Crystal & System & Method & Remark & Shortest edge length of the pseudo-cubic unit cell [angstrom] & Intermediate-length cell edge in the pseudocubic setting [angstrom] & Long-axis lattice parameter of the pseudocubic cell [angstrom] \\
\hline
Sn-alloyed polar Pca2₁ HfO$_2$ with Sn on 6.25% of cation sites & in-plane lattice fixed to the polar phase's (001) plane at 0% biaxial strain, most stable orientation of this phase, one Hf$_{30}$Sn$_2$O$_{64}$ special quasirandom structure & r2SCAN & not checked against measurements & 5.027 & 5.062 & 5.255 \\
Sc,Cl-codoped monoclinic ZrO$_2$ (P21/c) with Sc on 6.25% of cation sites and Cl on 3.12% of anion sites & zero external stress, random alloy modelled by one Zr$_{30}$Sc$_2$O$_{62}$Cl$_2$ SQS & r²SCAN+rVV10 & not checked against measurements & 5.139 & 5.254 & 5.274 \\